La2Pd3Ge (R-3m) | DFT (PBEsol) | formation energy from the elements: -0.82 eV atom⁻¹
TiAg5 (P4/mmm), constrained to the ZrAg5 lattice | DFT (PBEsol) | net spin moment: 0.14 μB/atom
Ga2Te2BrI (Cm) | r²SCAN+D3(BJ) | theoretical band gap E_g: 1.23 eV
Ga4PAs2Sb (I-4) | DFT (PBEsol) | average electron effective mass: 0.03 m0
Mg2AlNbO6 (R3) | DFT (r2SCAN) | bulk modulus: 194 GPa
LiPr2S3H (Immm) | DFT (r2SCAN) | cell volume per atom: 18.7 Å³ per atom
Zn4S2SeTe (P3m1) | DFT (r2SCAN) | lattice parameter a: 3.988 Å | c-axis lattice parameter: 13.07 Å | calculated density: 4.909 g/cm³ | average distance from each atom to its closest neighbor: 2.397 Å
MnPd2PtO6 (Cmmm), +1.5% biaxial strain parallel to (001), zero out-of-plane strain | PBEsol+DMFT | maximum long-time d-shell magnetic moment in the paramagnetic phase: 4.799 μ_B | largest instantaneous d-shell moment m_inst: 4.820 μ_B